Calculated properties

LiMgPdSn-type MnFeCoSi was studied in DFT-r2SCAN, where its zero-point volume expansion equals 0.58 % of volume, its equilibrium volume at room temperature equals 10.87 Å^3/atom, its density ρ at room temperature equals 7.55 g/cc, its static-lattice bulk modulus equals 236 GPa, its K(T = 0 K) equals 230 GPa and its K(T = 300 K) equals 225 GPa.
Within DFT-r2SCAN, monoclinic Cl1 Hg2 P3 [C2/c] is found to have a highest longitudinal-optic (LO) polar mode frequency of 441 cm⁻¹.
cubic B6 O12 Te1 Zn4 [I-43m] was studied in DFT-r2SCAN, where its total (electronic + ionic) dielectric constant equals 8.1.
Within r²SCAN+U, monoclinic Ba1 Mn1 O7 P2 [P2<sub>1</sub>/c] (at 300 K) is found to have a phonon frequency below which 50% of the heat is carried for a grain size of 100 nm of 48 cm⁻¹ and a phonon frequency below which 90% of the heat is carried for a grain size of 100 nm of 171 cm⁻¹.
rhombohedral Ce1 O1 P1 Zn1 [R-3m] (at 300 K) was studied in DFT-r2SCAN, where its lattice thermal conductivity κ<sub>L</sub> equals 7.6 W m-1 K-1, its phonon thermal conductivity of the isotopically pure crystal equals 7.7 W m-1 K-1, its phonon thermal conductivity for a grain size of 100 nm equals 4.1 W m-1 K-1, its lattice thermal diffusivity (D<sub>lat</sub>) equals 3.6 mm²/s, its C<sub>V</sub> equals 2.08 MJ/(m³ K) and its heat-capacity-weighted anharmonic linewidth-to-frequency ratio in percent equals 2.5.
o-MAX TiMo<sub>2</sub>AlC<sub>2</sub> was studied in DFT-r2SCAN, where its dω_max/dP equals 3.9 cm-1/GPa, its Grueneisen coefficient of the highest-lying vibrational mode equals 1.26, its smallest Gruneisen parameter of phonon modes at 50 cm-1 and above equals 1.1 and its K<sub>0</sub> equals 232 GPa.
orthorhombic As1 Se1 Y1 [Pnma] was studied in DFT-r2SCAN, where its volume equals 22.5 Å^3/atom.
Within DFT-r2SCAN, Zn2CrN3 [Cmc21] (remark: without LO-TO splitting) is found to have a highest Γ-point phonon frequency of 806 cm⁻¹.
Within DFT-r2SCAN, La2TeO6 [P212121] (at 600 K) is found to have a lattice thermal conductivity along the a axis within a single 100 nm grain of 1.5 W m-1 K-1, a b-axis lattice thermal conductivity of a single 100 nm grain of 1.4 W m-1 K-1 and an intragrain lattice thermal conductivity along c for a grain size of 100 nm of 1.4 W m-1 K-1.
Within r²SCAN+rVV10, tetragonal O1 Te1 Zr1 [P4/nmm] is found to have a root-mean-square displacement of zirconium along the c axis at 298 K of 0.090 Å, an rms displacement of Zr perpendicular to c at 298 K of 0.065 Å, a root-mean-square displacement of oxygen along the c axis at 298 K of 0.091 Å, an rms displacement of O perpendicular to c at 298 K of 0.071 Å, a root-mean-square displacement of tellurium along the c axis at 298 K of 0.088 Å and an rms displacement of Te perpendicular to c at 298 K of 0.089 Å.
Holes in the valence band of orthorhombic lithium aluminum diselenide [Pna2<sub>1</sub>] was studied in HSE06 with spin–orbit coupling, where its peak thermoelectric power factor per relaxation time at room temperature for a thermopower magnitude of 100 μV/K or more equals 6.6 ×10¹⁰ W/(m K² s).
Within DFT-HSE06, tetragonal lead(II) tellurite [P4<sub>1</sub>] is found to have an electronic part of the relative permittivity (ε<sub>el</sub>) of 4.67, an index of refraction of 2.16, a birefringence Δn of 0.040, an electronic zero-frequency reflectivity R(0) of 0.135 and an electronic polarizability α<sub>e</sub> of 11.3 Å³ per formula unit. In experiments on PbTeO3 (plumbotellurite, α, orthorhombic), the refractive index is 2.23 (at 589 nm).
Within r²SCAN+rVV10, orthorhombic ordered ZrSe<sub>0.5</sub>S<sub>1.5</sub> [Pmn2<sub>1</sub>] (at 300 K) is found to have a median MFP of heat-carrying phonons of 73 nm, a median v<sub>g</sub> (heat carriers) of 3.1 km/s and a median τ of heat-carrying phonons of 30 ps.
Holes in the valence band of triclinic Al1 In1 Se1 Te3 Zn1 [P1] was studied in r²SCAN with spin–orbit coupling, where its maximum power factor per unit relaxation time (PF/τ) at room temperature equals 11 ×10¹⁰ W/(m K² s), its maximum power factor per unit relaxation time (PF/τ) at 600 K equals 32 ×10¹⁰ W/(m K² s) and its maximum power factor per unit relaxation time (PF/τ) at 900 K equals 51 ×10¹⁰ W/(m K² s).
Within DFT-r2SCAN, Hf2Zr2C3 [C2/m] is found to have a phonon energy at 50% accumulation of the 77 K electrical resistivity of 18 meV.
Within r²SCAN+U and PBEsol+U, monoclinic Fe2 Mo1 O9 Sr3 [C2/m] is found to have an electronic part of the relative permittivity (ε<sub>el</sub>) of 6.50, a vibrational part of the static dielectric constant of 43.2, an index of refraction of 2.55, a birefringence Δn of 0.035, an electronic zero-frequency reflectivity R(0) of 0.191 and an electronic polarizability α<sub>e</sub> of 28.4 Å³ per formula unit.